Computed values

Task: estimate the r2SCAN ΔSCF on r2SCAN+rVV10 geometries result for an N atom (in C6H16NSi; bonded to 2 C and Si) of reacted SiH3(NiPr2) (split into C6H16FNSi (with F from the slab, with no bond to the surface) and H (on Si)) on F-terminated Si(100)-(2×1) (one F per dimer atom) (coverage 0.85 per nm²) (remark: its lab check passed, but had no case like this; other products may be lower).
Answer: N 1s binding energy (referenced to the vacuum level of the adsorbate-free surface, calibrated to one measured line) 403.77 eV

Q: What does PBEsol ΔSCF on r2SCAN+rVV10 geometries give for an N atom (in C4H13N2OV; bonded to 2 C and V; one of 2 alike) of the adsorbed product of the step O-V(NMe2)3* + H2O → O-V(NMe2)2(OH)* + HNMe2 (earlier: V(NMe2)4 binds at O-H and loses NMe2 as HNMe2) on (101) face of alpha-cristobalite SiO2 carrying 4.9 hydroxyls per square nanometre as single silanols (coverage 0.61 per nm²) (remark: its lab check passed, but had no case like this; the product may have lower forms)?
A: The N 1s binding energy (referenced to the vacuum level of the adsorbate-free surface, calibrated to one measured line) is 404.23 eV.

Q: What does r2SCAN ΔSCF on r2SCAN+rVV10 geometries give for an N atom (bonded to 2 C and Sn; N-C 1.37 to 1.46 Å, N-Sn 2.10 Å) of intact adsorbed Sn(NMe2)4 on beta-Si3N4 (0001) (clean surface) (coverage 0.67 per nm²) (remark: its lab check passed, but had no case like this; the surface is metastable, as it has a lower form)?
A: The N 1s binding energy (referenced to the vacuum level of the adsorbate-free surface, calibrated to one measured line) is 404.58 eV, the N 1s chemical shift referenced to the substrate's own N 1s line is 1.94 eV, the ΔBE_initial(N 1s) vs. substrate peak is 2.09 eV and the final-state term of ΔEB(N 1s) relative to the substrate peak is -0.15 eV.

Q: What does RPBE ΔSCF on r2SCAN+rVV10 geometries give for a surface N atom (bonded to 3 Ti, and to Al of the adsorbate; level with the adsorbate-free surface's top heavy atom) beside the adsorbed product of the step N-H* + AlMe3 → N-AlMe2* + CH4 on (111) face of TiN with NH filling all positions of the missing next nitrogen layer (coverage 1.08 per nm²) (remark: its lab check passed, but had no case like this; an idealized termination; the product may have lower forms)?
A: The N 1s core-level binding energy relative to EF (calibrated against one experimental peak) is 395.90 eV and the N 1s chemical shift referenced to the substrate's own N 1s line is -1.32 eV.

Q: What does PBEsol ΔSCF on r2SCAN+rVV10 geometries give for a surface N atom (bonded to H and Ta; 1.7 Å above the adsorbate-free surface's top heavy atom) beside reacted H2Se (split into HSe (on Ta) and H (on N)) on uncovered, distorted (100) face of TaN in its cubic phase (coverage 0.65 per nm²) (remark: its lab check passed, but had no case like this; the thin slab distorts; the surface is metastable, as it has a lower form; the slab is probably too thin, so it may be 0.4 eV off; other products may be lower)?
A: The N 1s core-level binding energy relative to EF (calibrated against one experimental peak) is 397.00 eV and the N 1s chemical shift referenced to the substrate's own N 1s line is -1.64 eV.

Q: What does PBEsol ΔSCF on r2SCAN+rVV10 geometries give for an N atom (bonded to 2 H and N, and to Hf of the surface; donating an H bond to F; one of 2 alike) of intact adsorbed N2H4 on fluorinated monoclinic HfO2(-111), with 18.3 F per nm² (coverage 0.76 per nm²) (remark: its lab check passed, but had no case like this; the surface is metastable, as it has a lower form; a bond of the surface opens)?
A: The N 1s binding energy (referenced to the vacuum level of the adsorbate-free surface, calibrated to one measured line) is 407.74 eV.

Task: estimate the HSE06 ΔSCF on r2SCAN+rVV10 geometries result for an N atom (bonded to 3 H, and to Ti of the surface) of intact adsorbed NH3 on hydroxylated anatase TiO2(001), with 4.7 terminal OH per nm² (coverage 0.78 per nm²) (remark: the real surface's full reconstruction is left out; at best metastable, as a reacted form is lower).
Answer: N 1s binding energy (referenced to the vacuum level of the adsorbate-free surface, calibrated to one measured line) 405.99 eV

Q: What does PBEsol ΔSCF on r2SCAN+rVV10 geometries give for an N atom (in H8NSi3; bonded to 3 Si) of reacted trisilylamine (split into ClH8NSi3 (with Cl from the slab, with no bond to the surface) and H (on Ge)) on dimerized (100) surface of Si0.5Ge0.5 with (2×1) periodicity and one chlorine atom adsorbed on each dimer atom (coverage 0.82 per nm²) (remark: its lab check passed, but had no case like this; one random arrangement of the alloy; other products may be lower)?
A: The N 1s binding energy (referenced to the vacuum level of the adsorbate-free surface, calibrated to one measured line) is 403.33 eV.

Task: estimate the r2SCAN ΔSCF on r2SCAN+rVV10 geometries result for an N atom (bonded to H, C and Si) of intact adsorbed SiH2(NHtBu)2 on clean NiSi(010) surface (indexed in Pnma with b as the shortest axis) (coverage 0.44 per nm²) (remark: its lab check passed, but had no case like this; the thin slab distorts; the surface is metastable, as it has a lower form).
Answer: N 1s core-level binding energy relative to EF (calibrated against one experimental peak) 398.59 eV

Task: estimate the r2SCAN ΔSCF on r2SCAN+rVV10 geometries result for an N atom (bonded to 2 C and Zr; N-C 1.45 Å, N-Zr 2.06 Å) of intact adsorbed Zr(NEtMe)4 on clean Cu(111) (coverage 0.67 per nm²) (remark: its lab check passed, but had no case like this).
Answer: N 1s core-level binding energy relative to EF (calibrated against one experimental peak) 397.82 eV

Q: What does r2SCAN ΔSCF on r2SCAN+rVV10 geometries give for an N atom (bonded to 2 C and Ta, and to Al of the surface; N-C 1.49 Å, N-Ta 2.22 Å, N-surface Al 1.99 Å) of intact adsorbed Ta(NMe2)5 on bare α-Al2O3 (0001) substrate (coverage 0.73 per nm²) (remark: its lab check passed, but had no case like this; partly dissociated, with a bond stretched by over 18%; at best metastable, as a reacted form is lower)?
A: The N 1s binding energy (referenced to the vacuum level of the adsorbate-free surface, calibrated to one measured line) is 404.27 eV.

Task: estimate the LAK ΔSCF on r2SCAN geometries result for an N atom (bonded to 1 N at 1.40 Å and 3 Ti at 2.01 to 2.07 Å; 2.6 Å from the defect's centre; in the electrode's outer plane) at interstitial O (0.3 Å into the electrode from the electrode's outer plane) in a stack of stack of HfO2 (monoclinic, (010) orientation) between TiN(001) electrodes with its oxygen content raised by 7.5 atoms/nm² (remark: atoms' shifts narrowly missed their lab check; one small model of the interface; includes a wider rearrangement of the stack; atoms move off their sites).
Answer: N 1s BE (vs. EF, calibrated to one measured line) 397.49 eV and N 1s core-level shift (CLS) referenced to the mean binding energy within the electrode in the absence of the defect 0.49 eV

Q: What does HSE06 ΔSCF on r2SCAN+rVV10 geometries give for an N atom (in C2H8N, which has no bond to the surface; bonded to 2 H and 2 C; donating 2 H bonds to O) of reacted HNMe2 (turned into C2H8N (with H from the slab, with no bond to the surface)) on AlN(0001) with OH (θ = 3/4) and H2O (θ = 1/4) coadsorbed on separate top-layer Al atoms (coverage 1.00 per nm²) (remark: its lab check passed, but had no case like this; the slab has an unscreened polarization field; the surface is metastable, as it has a lower form; the slab's own field lowers the top's lines by roughly 0.55 eV against the substrate's; other products may be lower)?
A: The N 1s binding energy (referenced to the vacuum level of the adsorbate-free surface, calibrated to one measured line) is 406.47 eV and the N 1s chemical shift referenced to the substrate's own N 1s line is 4.58 eV.